First-principles data

formula & symmetry & system & method & remark & result \\
\hline
CuNb$_{2}$Ti & #99 & Ti$_{\mathrm{Nb}}^{×}$ (next to 4 Cu, 8 Nb and 2 Ti), 32 atoms per supercell & r2SCAN+SOC & - & density of electronic states g(E) within roughly 0.4 eV on either side of the Fermi level 1.003 states/eV per atom \\
Zr$_{3}$Hf$_{4}$N$_{8}$ & #12 & V$_{\mathrm{Zr}}^{×}$ (site 1 of 2), 30 atoms per supercell & HSE06 & - & density of electronic states g(E) within roughly 0.4 eV on either side of the Fermi level 0.139 states/eV per atom \\
NbTiCN & #99 & V$_{\mathrm{Nb}}^{×}$ (next to 1 C and 5 N), 32 atoms per supercell & OFR2 & - & density of electronic states g(E) within roughly 0.4 eV on either side of the Fermi level 0.360 states/eV per atom \\
In$_{3}$AuPd$_{5}$ & #193 & Li$_{\mathrm{Pd}}$ (14-fold site), 1 of 20 replaced & r2SCAN+SOC & - & density of electronic states g(E) within roughly 0.4 eV on either side of the Fermi level 0.347 states/eV per atom \\
Ni$_{2}$PtFe & #123 & V$_{\mathrm{Pt}}^{×}$, 32 atoms per supercell & r2SCAN & - & density of electronic states g(E) within roughly 0.4 eV on either side of the Fermi level 0.583 states/eV per atom; near-E$_{F}$ spin polarization -53.76 %; total spin moment m$_{s}$ of the cell 41.57 Bohr magnetons; largest on-site spin moment 3.379 Bohr magnetons \\
RuNb$_{5}$ & #12 & Sc$_{\mathrm{Nb}}$ (site 1 of 3), 1 of 20 replaced & r2SCAN & - & density of electronic states g(E) within roughly 0.4 eV on either side of the Fermi level 0.854 states/eV per atom \\
Al$_{11}$PdLa & #12 & - & HSE06 & - & density of electronic states g(E) within roughly 0.4 eV on either side of the Fermi level 0.372 states/eV per atom \\
Zn$_{2}$IrSr & #194 & Al$_{\mathrm{Zn}}$, 1 of 16 replaced & r2SCAN & - & density of electronic states g(E) within roughly 0.4 eV on either side of the Fermi level 0.495 states/eV per atom \\
TaTi5Fe2 & P-4m2 & - & AM05 & - & density of electronic states g(E) within roughly 0.4 eV on either side of the Fermi level 1.443 states/eV per atom \\
tetragonal U$_2$RhC$_2$ & I4/mmm & - & PBEsol & - & density of electronic states g(E) within roughly 0.4 eV on either side of the Fermi level 1.649 states/eV per atom; near-E$_{F}$ spin polarization 40.78 %; largest on-site spin moment 0.635 Bohr magnetons \\
2H-NbSe2 & P63/mmc & S substituting for Se, 1 in 16 & r2SCAN+D3(BJ) & doubtful: the cells may differ in a second way, such as a distortion that only some of them made, so their differences needn't come from the stated change & density of electronic states g(E) within roughly 0.4 eV on either side of the Fermi level 0.632 states/eV per atom \\
Al$_{16}$Ru$_{7}$Ti$_{6}$ & #225 & V$_{\mathrm{Ru}}^{×}$ (site 1 of 2), 29 atoms per supercell & MGGAC & - & density of electronic states g(E) within roughly 0.4 eV on either side of the Fermi level 0.675 states/eV per atom \\
NbTa$_{2}$Ti$_{5}$ & #42 & V$_{\mathrm{Ti}}^{×}$ (site 1 of 3), 32 atoms per supercell & r2SCAN & - & density of electronic states g(E) within roughly 0.4 eV on either side of the Fermi level 1.354 states/eV per atom \\
Ta5Te2 & - & Sb substituting for Ta (next to 13 Ta and 1 Te) in a sheet, 1 in 20 & PBEsol & - & density of electronic states g(E) within roughly 0.4 eV on either side of the Fermi level 0.632 states/eV per atom \\
GaNiRuV & #119 & Fe$_{\mathrm{Ni}}$, 1 of 8 replaced & r2SCAN & - & density of electronic states g(E) within roughly 0.4 eV on either side of the Fermi level 0.646 states/eV per atom; near-E$_{F}$ spin polarization -3.08 %; total spin moment m$_{s}$ of the cell 1.551 Bohr magnetons; largest on-site spin moment 2.338 Bohr magnetons \\
AlPt$_{2}$CaGe & #129 & Ca$_{\mathrm{Al}}^{×}$, 30 atoms per supercell & r2SCAN+SOC & - & density of electronic states g(E) within roughly 0.4 eV on either side of the Fermi level 0.482 states/eV per atom \\
AuY$_{2}$P$_{2}$O & #12 & - & HSE06 & - & density of electronic states g(E) within roughly 0.4 eV on either side of the Fermi level 0.047 states/eV per atom \\
eta-Fe$_{5}$Si$_{3}$ & - & Ir$_{\mathrm{Fe}}$ (8-fold site), 1 of 20 replaced & r2SCAN & doubtful: the cells may differ in a second way, such as a distortion that only some of them made, so their differences needn't come from the stated change & density of electronic states g(E) within roughly 0.4 eV on either side of the Fermi level 0.661 states/eV per atom; near-E$_{F}$ spin polarization -59.52 %; total spin moment m$_{s}$ of the cell 36.06 Bohr magnetons; largest on-site spin moment 2.340 Bohr magnetons \\
Ba3SrRu2O9 & P-3m1 & - & LDA & - & density of electronic states g(E) within roughly 0.4 eV on either side of the Fermi level 0.599 states/eV per atom; largest on-site spin moment 0.001 Bohr magnetons \\
Co$_{3}$MnHf$_{2}$ & #166 & - & PBEsol & - & density of electronic states g(E) within roughly 0.4 eV on either side of the Fermi level 1.120 states/eV per atom; near-E$_{F}$ spin polarization 1.96 %; largest on-site spin moment 1.867 Bohr magnetons \\
SnGe8C & Cm & Al substituting for Ge (site 4 of 8), 1 in 24 & PBEsol & - & density of electronic states g(E) within roughly 0.4 eV on either side of the Fermi level 0.151 states/eV per atom \\
Al$_{3}$FeZr$_{2}$ & #166 & Ta$_{\mathrm{Zr}}$, 1 of 8 replaced & PBEsol & - & density of electronic states g(E) within roughly 0.4 eV on either side of the Fermi level 0.927 states/eV per atom; near-E$_{F}$ spin polarization -8.06 %; total spin moment m$_{s}$ of the cell 6.521 Bohr magnetons; largest on-site spin moment 1.784 Bohr magnetons \\
ordered CrFe$_{2}$Al$_{0.5}$Ga$_{0.5}$ & #115 & - & PBEsol & doubtful & density of electronic states g(E) within roughly 0.4 eV on either side of the Fermi level 0.874 states/eV per atom; near-E$_{F}$ spin polarization -19.11 %; largest on-site spin moment 2.234 Bohr magnetons; ΔE$_{mix}$ vs. F-43m CrFe$_{2}$Al and F-43m CrFe$_{2}$Ga 0.142 meV/atom \\
Ag$_{2}$Au$_{2}$Mg$_{3}$ & #12 & Ca$_{\mathrm{Mg}}$ (next to 2 Ag, 6 Au and 6 Mg), 1 of 12 replaced & LDA & - & density of electronic states g(E) within roughly 0.4 eV on either side of the Fermi level 0.280 states/eV per atom \\